DFT results

Compound  Space group  Case  Functional  Remark  Result
Ca3PdCu  -  (010)-oriented slab, film thickness ~8 Å, plane indexed on the ordered lattice  HSE03  doubtful: this k-mesh is coarse for a metal  work function 2.94 eV
In4Ga2PAs5  C2  Pb substituting for In (next to 3 As and 1 P), 1 in 12  SevenNet-0 (machine-learned potential)  -  substitution energy 0.77 eV
RhCo2Ni  P4mm, No. 99  (110) facet, 7.2 Å slab  DFT-HSE06  doubtful: the cells may be in different spin or electronic states, so their differences needn't come from the stated change  net moment 1.54 μB/atom
TiNbO4  -  (110)-oriented slab, film thickness ca. 7 Å, Miller indices {100} referred to the underlying tetragonal lattice  DFT-r2SCAN  -  work function 4.37 eV
RbCrSe2  P-3m1  I substituting for Se, 1 in 18  DFT-PBEsol  -  net spin moment of the cell 28 μB; largest spin moment on one atom 3.044 μB
NiV2F12  P-1, No. 2  neutral F vacancy defect (Va_F) (site 3 of 6), 45-atom simulation cell  rVV10  -  net spin moment of the cell 6.996 μB; largest spin moment on one atom 1.674 μB
LaMnNP  P4/nmm, No. 129  neutral P vacancy defect (Vac_P), 32-atom simulation cell  DFT-r2SCAN  -  density of states within about 0.4 eV of the Fermi level 0.264 states/eV per atom; spin polarisation near the Fermi level 8.32 %; net spin moment of the cell 17.44 μB; largest spin moment on one atom 2.564 μB
Al3Ga5P4As4  P-1, No. 2  -  PET-OMat-S (machine-learned potential)  -  elastic Debye temperature 244.9 K